With rev-vdW-DF2, we obtain for the band of the symmetric Rh-O stretch of O bonded to C and three Rh (mixed with the motion of the slab's own bonds; skeletal bend at Rh bonded to O and 9 Rh; one mode per cell) at the reacting site before the step OMe* → O* + CH3* (earlier: OMe is adsorbed alone) on clean Rh(111) surface (simulation cell of 1.0 nm²) (remark: such values missed their lab check in r2SCAN+rVV10) a harmonic frequency of 319 cm⁻¹.
Calculations on the band of the O-H stretch of hydrogen-bonded OH bonded to Si (the 2nd highest in wavenumber of 3 such; one mode per cell) at the reacting site after the step O-H* + SiMe3(OMe) → O-SiMe2(OMe)* + CH4 on amorphous SiO2 with 4.1 OH per nm² (1.5 nm² cell) with r²SCAN+rVV10 (remark: such values missed their lab check in r2SCAN+rVV10; one small patch, and a learned potential made the glass; the product may have lower forms) yield a harmonic frequency of 3368 cm⁻¹ and a harmonic wavenumber after deuteration (H → D) of 2457 cm⁻¹.
With RPBE, we obtain for the bismuth-fluorine pair (Bi_Ge–F_i) in Ge-I (at the measured lattice, charge 0, C3v symmetry, local vibrational mode: the only one, mainly a stretch of Ge-F) (remark: the cell may be too small; may depend on the cell's size and k-points) a harmonic vibrational frequency of 329 cm⁻¹.
Calculations on the band of the C-C stretch of CH bonded to two C and Ru (mixed with the bend of CH bonded to two C and Ru; the lower in wavenumber of 2 such; 2 modes per cell) at the reacting site after the step O-H* + Ru(EtCp)2 → O-Ru(EtCp)* + EtCpH on surface-hydroxylated α-Al2O3(0001) with bridge-bonded OH at an areal density of 15.3 nm⁻² (simulation cell of 1.4 nm²) with rev-vdW-DF2 (remark: such values missed their lab check in r2SCAN+rVV10; the product may have lower forms) yield a harmonic vibrational frequency (intensity-weighted average) of 1355 cm⁻¹.
With r²SCAN+rVV10, we obtain for the band of the Si-Cl stretch of Cl bonded to Ir and Si (mixed with the symmetric Ir-Si stretch of SiH bonded to Cl and two Ir; the higher in wavenumber of 2 such; one mode per cell) at the reacting site before the step SiH2Cl* → SiH2* + Cl* (earlier: SiH2Cl2 dissociates at its bond to Cl) on clean Ir(111) surface (simulation cell of 1.0 nm²) (remark: such values missed their lab check in r2SCAN+rVV10; one H had left the Si atom beforehand, which the equation doesn't show) a harmonic frequency of 466 cm⁻¹ and a harmonic wavenumber after deuteration (H → D) of 460 cm⁻¹.
Calculations on the band of the Si-H stretch of SiH bonded to Ge and two Si (one mode per cell) at the reacting site after the step BH3(g) → BH2* + H* (at two bonded surface atoms (bare Ge and bare Ge)) on otherwise hydrogen-terminated Si(110) surface (simulation cell of 1.3 nm²) with r²SCAN+rVV10 (remark: the product may have lower forms) yield a harmonic frequency of 2154 cm⁻¹, a fundamental frequency in the Morse oscillator model of 2075 cm⁻¹ and a harmonic wavenumber after deuteration (H → D) of 1549 cm⁻¹.
Calculations on the band of the rock of CH3 bonded to N (mixed with the antisymmetric deformation of CH3 bonded to N; the highest in wavenumber of 3 such; 4 modes per cell) at the reacting site after the step Hf(NMe2)4 → Hf(NMe2)3* + NMe2* on clean GaN(10-10) (simulation cell of 1.0 nm²) with r²SCAN+rVV10 (remark: the product may have lower forms) yield a harmonic vibrational frequency (intensity-weighted average) of 1261 cm⁻¹ and a harmonic wavenumber after deuteration (H → D) of 1184 cm⁻¹.
Calculations on the band of the N-H stretch of hydrogen-bonded NH bonded to two B and Si (one mode per cell) at the reacting site after the step N-H* + B2H6 → N-B2H5* + H2 on (0001) face of beta-Si3N4 carrying 6.0 NH2 sites and 6.0 NH sites per nm² (simulation cell of 1.5 nm²) with r²SCAN+rVV10 (remark: such values missed their lab check in r2SCAN+rVV10; the product may have lower forms) yield a harmonic frequency of 3143 cm⁻¹ and a harmonic wavenumber after deuteration (H → D) of 2300 cm⁻¹.
With r²SCAN+rVV10, we obtain for a loss peak (mostly the antisymmetric C-H stretch of CH3 bonded to Ga) in the infrared difference spectrum (after less before, reacting groups only, field normal to the surface, 20 cm-1 line width) of the step O-GaMe2* + H2O → O-GaMe(OH)* + CH4 (earlier: GaMe3 binds at O-H and loses Me as CH4) on amorphous InGaZnO4 with 6.9 OH per nm² (1.2 nm² cell) (remark: such values missed their lab check in r2SCAN+rVV10; one small patch, and a learned potential made the glass; the product may have lower forms) a harmonic frequency of 3099 cm⁻¹.
Calculations on the vacancy-hydrogen pair (Va_S–H_i) in zincblende SZn [F-43m, no. 216] (charge -1, C2v symmetry, local vibrational mode: the 3rd highest of 3, a bend or wag of H across its bonds to Zn and Zn) with RPBE at r²SCAN's lattice (remark: the cell may be too small) yield a harmonic wavenumber for a supercell of 64 lattice sites with single-k-point sampling of 506 cm⁻¹.
Calculations on the band of the antisymmetric C-H stretch of CH3 bonded to N (the higher in wavenumber of 2 such; 2 modes per cell) at the reacting site after the step SiMe3(NMe2) → SiMe3* + NMe2* on bare GaAs(110) (1.4 nm² cell) with GGA-PBEsol (remark: the product may have lower forms) yield a harmonic vibrational frequency (intensity-weighted average) of 2980 cm⁻¹.
With r²SCAN+rVV10, we obtain for the band of the bend of OH bonded to Mo (mixed with the Hf-O stretch of O bonded to Hf and Mo; one mode per cell) at the reacting site after the step O-MoO2Cl* + H2O → O-MoO2(OH)* + HCl (earlier: MoO2Cl2 binds at O-H and loses Cl as HCl) on hydroxylated monoclinic HfO2(-111) with terminal and bridging OH densities of 2.3 and 2.3 nm⁻² respectively (simulation cell of 1.3 nm²) (remark: such values missed their lab check in r2SCAN+rVV10; the product may have lower forms) a harmonic frequency of 577 cm⁻¹.